DFT-r2SCAN predicts that ZnCd₅Se₃TeS₂ (space group #6) (remark: doubtful: it includes the strain energy of another functional's geometry) has an energy of mixing ΔE_mix (reference states: ZnCd₅Se₃Te₃ and ZnCd₅Se₃S₃, both in space group Pm) of 11.62 meV atom⁻¹.